{"compound": "MoPt2", "space_group": "Immm", "system": "-3% uniaxial strain along [010], other dimensions held", "method": "OFR2", "DOS within ~0.2 eV of EF [states/eV per atom]": 0.590, "average band velocity magnitude at EF [10⁵ m/s]": 5.376, "strain energy Es [meV per atom]": 20.12, "uniaxial stress (+ tensile, − compressive) [GPa]": -14.65}
{"compound": "Sc4S", "space_group": "R-3m", "method": "optB88-vdW", "DOS within ~0.2 eV of EF [states/eV per atom]": 1.385}
{"compound": "MoVSe4", "space_group": "P-6m2", "method": "vdW-DF-C09", "DOS within ~0.2 eV of EF [states/eV per atom]": 0.264, "spin polarization around the Fermi energy [%]": -31.09, "maximum atom-resolved spin moment [μ_B]": 0.804}
{"compound": "Ni2C", "space_group": "P-62m", "system": "on the lattice of Ni2B", "method": "HSE06", "DOS within ~0.2 eV of EF [states/eV per atom]": 0.232}
{"compound": "Co7Ag", "space_group": "Fm-3m", "system": "on the lattice of Co7Cu", "method": "LDA", "DOS within ~0.2 eV of EF [states/eV per atom]": 1.216, "spin polarization around the Fermi energy [%]": -54.21, "maximum atom-resolved spin moment [μ_B]": 1.487}
{"compound": "Ta2TiVC4", "space_group": "Pmm2", "method": "HISS", "DOS within ~0.2 eV of EF [states/eV per atom]": 0.509}
{"compound": "NbO-type tungsten mononitride", "system": "+2% biaxial strain in the (001) plane", "method": "HSE06", "DOS within ~0.2 eV of EF [states/eV per atom]": 0.210, "strain energy Es [meV per atom]": 26.13, "mean in-plane stress (negative in compression) [GPa]": 17.63}
{"compound": "Sc2YAlN4", "space_group": "P4mm", "system": "on the lattice of Sc2InAlN4", "method": "PBEsol", "DOS within ~0.2 eV of EF [states/eV per atom]": 0.023}
{"compound": "Cs2KAuF6", "space_group": "Fm-3m", "system": "on the lattice of Cs2KCuF6", "method": "HSEsol", "remark": "doubtful: a missing or small moment may come from starting with too little spin, or none", "DOS within ~0.2 eV of EF [states/eV per atom]": 0.960}
{"compound": "Hf2ZrWN4", "space_group": "Pmm2", "method": "PBEsol", "DOS within ~0.2 eV of EF [states/eV per atom]": 0.359, "shear modulus (VRH average) [GPa]": 168.0, "modulus of elasticity (Hill average) [GPa]": 424.8, "Hill-averaged Poisson ratio": 0.264, "polycrystalline longitudinal elastic wave velocity vl [km/s]": 6.365, "transverse wave speed cT in a polycrystalline solid [km/s]": 3.603}
{"compound": "IrCu2Al", "space_group": "P2/m", "method": "LDA", "DOS within ~0.2 eV of EF [states/eV per atom]": 0.359, "average band velocity magnitude at EF [10⁵ m/s]": 6.150}
{"compound": "In2Ga2N3Sb", "space_group": "R3m", "system": "at 8 GPa", "method": "SOGGA11", "DOS within ~0.2 eV of EF [states/eV per atom]": 0.165}
{"compound": "CrIr3", "space_group": "Pm-3m", "system": "+0.75% biaxial strain in the (110) plane", "method": "LAK", "DOS within ~0.2 eV of EF [states/eV per atom]": 0.645, "average band velocity magnitude at EF [10⁵ m/s]": 5.981, "spin polarization around the Fermi energy [%]": 43.10, "maximum atom-resolved spin moment [μ_B]": 2.674}
{"compound": "LuScZnIn", "space_group": "I4/mmm", "system": "-1.5% biaxial strain in the (110) plane", "method": "SG4", "DOS within ~0.2 eV of EF [states/eV per atom]": 0.694, "strain energy Es [meV per atom]": 2.433, "mean in-plane stress (negative in compression) [GPa]": -1.272}
{"compound": "tantalum digermanide (TaGe2)", "space_group": "P6222", "system": "at 15 GPa", "method": "r²SCAN", "DOS within ~0.2 eV of EF [states/eV per atom]": 0.337}
{"compound": "Pd2AgGa2", "space_group": "P-3m1", "method": "LDA", "DOS within ~0.2 eV of EF [states/eV per atom]": 0.343}
{"compound": "GaAl2PBi2", "space_group": "P3m1", "method": "LDA", "DOS within ~0.2 eV of EF [states/eV per atom]": 0.093}
{"compound": "Sn3Se4Te2", "space_group": "P-3m1", "system": "-0.8% uniaxial strain along [11-20]", "method": "r2SCAN-L", "DOS within ~0.2 eV of EF [states/eV per atom]": 0.168}
{"compound": "MoCuAl", "space_group": "Fmmm", "system": "on the lattice of RuCuAl", "method": "PBEsol", "DOS within ~0.2 eV of EF [states/eV per atom]": 0.502, "direction-averaged Drude plasma frequency [eV]": 3.927, "directionally averaged resistivity–mean free path product [10⁻¹⁶ Ω m²]": 14.64}
{"compound": "B20 PtAl", "method": "HISS", "DOS within ~0.2 eV of EF [states/eV per atom]": 0.145}
{"compound": "C49 hafnium digermanide", "system": "+2% uniaxial strain along [001]", "method": "PBEsol", "DOS within ~0.2 eV of EF [states/eV per atom]": 0.268, "strain energy Es [meV per atom]": 3.476, "uniaxial stress (+ tensile, − compressive) [GPa]": 3.294}
{"compound": "BaFe2C2", "space_group": "I4/mmm", "system": "+1.5% biaxial strain in the (001) plane", "method": "HSE06", "DOS within ~0.2 eV of EF [states/eV per atom]": 0.196, "strain energy Es [meV per atom]": 8.313, "mean in-plane stress (negative in compression) [GPa]": 6.419}
{"compound": "BaSrMg4In2Ga2", "space_group": "Amm2", "method": "LDA", "DOS within ~0.2 eV of EF [states/eV per atom]": 0.509}
{"compound": "ordered Hf0.5Ti0.5N", "space_group": "I41/amd", "method": "LDA+SOC", "DOS within ~0.2 eV of EF [states/eV per atom]": 0.386}